Simulation summary

rev-vdW-DF2 predicts that the loss of one H atom from adsorbed SiH₂ to the Mo(321) surface, leaving SiH* and H* (remark: not checked against measurements) has a ΔE_rxn (species adsorbed separately) of -0.53 eV.